## L10 PtMn, +1.5% biaxial strain in the (110) plane
WC results
net magnetic moment μ: 0.00 μB/atom

## CrMn2Ru in Fm-3m, on the lattice of CrMn2Ni
PBEsol results
remark: doubtful
net magnetic moment μ: 0.94 μB/atom

## rhombohedral FeAuF<sub>6</sub> in R-3, +1.6% biaxial strain in the (10-10) plane
r²SCAN+rVV10 results
net magnetic moment μ: 0.38 μB/atom

## rhombohedral InGa<sub>3</sub>TiSb<sub>5</sub> in R3m
WC results
net magnetic moment μ: 0.10 μB/atom